Computed values

1. monoclinic PdCo₂Te₃ (No. 11): r2SCAN+rVV10 formation enthalpy -0.1 eV atom⁻¹
2. monoclinic V₂KRb₂CsO₇ (No. 12): DFT (r2SCAN) volume per atom 20 Å³ per atom
3. monoclinic ordered K₁.₅Na₀.₅PtO₃ (No. 12): hybrid DFT (HSE06) computed band gap Eg 3.1 eV
4. tetragonal PuCa₄S₅ (No. 139): DFT (r2SCAN) net magnetic moment μ 0.0 μ_B/atom
5. Ti9Zn2Ga (P4/mmm): DFT (r2SCAN) net magnetic moment μ 0.0 μ_B/atom
6. tetragonal AlAuCu₂ (No. 123): DFT (r2SCAN) mean Bader effective charge QB of Cu -0.11 e, mean Bader effective charge QB of Au -1.43 e, mean Bader effective charge QB of Al 1.66 e
7. orthorhombic Rh₂W (No. 62): DFT (r2SCAN) ρλ along the worst axis 19.9 ×10⁻¹⁶ Ω m²
8. AsOF (Cc): r2SCAN+rVV10 density-of-states mass of conduction electrons 1.9 m₀, effective conduction band density of states (300 K) 6.5e+19 cm⁻³, spacing of the two lowest CBs 0.38 eV, hole effective mass mp* 2.0 m₀, DOS effective mass m*_DOS (holes) 4.4 m₀, effective density of states in the valence band at room temperature 2.3e+20 cm⁻³